Ru monomer on Ta(110) with a quarter of the first-layer atoms replaced by Zn; r²SCAN+rVV10 (remark: this method missed its lab check on metal adatoms; the added element's arrangement is assumed); adsorption energy relative to the free atom (negative = bound): -6.662 eV
W monomer on Mo(110) with a quarter of the first-layer atoms replaced by Sn; DFT (PBEsol) (remark: the same calculation in r2SCAN+rVV10 missed its lab check on metal adatoms; the added element's arrangement is assumed); adsorption energy relative to the free atom (negative = bound): -6.524 eV
a single Mo adatom on one layer of pseudomorphic Nb on W(110); r²SCAN+rVV10 (remark: this method missed its lab check on metal adatoms; the added element's arrangement is assumed); adsorption energy relative to the free atom (negative = bound): -3.921 eV
Cu monomer on Co(0001) with a quarter of the first-layer atoms replaced by Cr; r²SCAN+rVV10 (remark: this method missed its lab check on metal adatoms; the added element's arrangement is assumed); adsorption energy relative to the free atom (negative = bound): -3.648 eV
lone W ad-atom on Cu(100); RPBE (remark: the same calculation in r2SCAN+rVV10 missed its lab check on metal adatoms; functionals disagree on its spin); adsorption energy relative to the free atom (negative = bound): -2.975 eV
a single Co adatom on Rh(111); DFT (PBEsol) (remark: the same calculation in r2SCAN+rVV10 missed its lab check on metal adatoms); adsorption energy relative to the free atom (negative = bound): -4.402 eV
isolated Si adatom on the bare TiN(100) surface; rev-vdW-DF2 (remark: not checked against measurements); adsorption energy relative to the free atom (negative = bound): -4.047 eV
single Pt adatom on 1L-MoS<sub>2</sub>; rev-vdW-DF2 (remark: the same calculation in r2SCAN+rVV10 missed its lab check on metal adatoms); adsorption energy relative to the free atom (negative = bound): -3.079 eV
isolated Pt adatom on the bare GaN(10-10) surface; DFT (PBEsol) (remark: the same calculation in r2SCAN+rVV10 missed its lab check on metal adatoms); adsorption energy relative to the free atom (negative = bound): -4.233 eV
lone Ni ad-atom on Ir(111); r²SCAN+rVV10 (remark: this method missed its lab check on metal adatoms; functionals disagree on its spin); adsorption energy relative to the free atom (negative = bound): -4.063 eV
W monomer on Ru(0001) with a quarter of the first-layer atoms replaced by Mn; RPBE (remark: the same calculation in r2SCAN+rVV10 missed its lab check on metal adatoms; the added element's arrangement is assumed); adsorption energy relative to the free atom (negative = bound): -6.498 eV
lone C ad-atom on Ag(111); r²SCAN+rVV10 (remark: not checked against measurements); adsorption energy relative to the free atom (negative = bound): -3.055 eV